Computed values

Q: What does r²SCAN+rVV10 give for a reconstructed hydroxylated tetragonal SrTiO3(001), SrO-terminated, with OH bridging two Sr and lattice OH, after adsorbing 1.7 HF per nm² (1.21 nm² cell) (remark: from a provisional projection)?
A: The ICOHP_avg,before of retained Sr–O back bonds for surface Sr that ends up bonded to 1 added F is -0.78 eV and the avg. ICOHP (Sr–O back bonds, intact), after modification, surface Sr bound to 1 added F is -0.67 eV.

Q: What does r²SCAN+rVV10 give for initially bare monoclinic WO3(001), after replacing 0.9 O per nm² by 2 F each (1.08 nm² cell) (remark: from a provisional projection)?
A: The ICOHP_avg,before of retained W–O back bonds for surface W that ends up bonded to 1 added F is -7.57 eV and the avg. ICOHP (W–O back bonds, intact), after modification, surface W bound to 1 added F is -7.64 eV.

Q: What does r²SCAN+rVV10 give for initially bare hexagonal La2O3(0001), after replacing 0.8 O per nm² by 2 F each (1.20 nm² cell) (remark: from a provisional projection)?
A: The ICOHP_avg,before of retained La–O back bonds for surface La that ends up bonded to 1 added F is -3.12 eV and the avg. ICOHP (La–O back bonds, intact), after modification, surface La bound to 1 added F is -3.18 eV.

Q: What does r²SCAN+rVV10 give for initially clean rutile GeO2(110) with 5.6 O atoms per nm² each replaced by 2 F atoms (1.07 nm² cell) (remark: from a provisional projection; sensitive to the slab's thickness)?
A: The ICOHP_avg,before of retained Ge–O back bonds for surface Ge that ends up bonded to 1 added F is -6.25 eV and the avg. ICOHP (Ge–O back bonds, intact), after modification, surface Ge bound to 1 added F is -5.32 eV.